With HSE06@PBE, we obtain for SrCdSbF [P4/nmm] a calculated smallest direct gap of 1.363 eV.

Calculations on a (11-20)-cut slab of ordered Hg0.5Cd0.5Se (approx. thickness 9 Å, S instead of the outermost Se) with HSE03 yield a calculated smallest direct gap of 1.737 eV.

With HSE06+D3(BJ), we obtain for a 2D sheet of Sn2GeSe6 [C2/m] (1-layer) a calculated smallest direct gap of 0.998 eV.

Calculations on a 2D sheet of SnBiSbTe4 [R3m] (1-layer) with DFT-HSE06 yield a calculated smallest direct gap of 1.097 eV.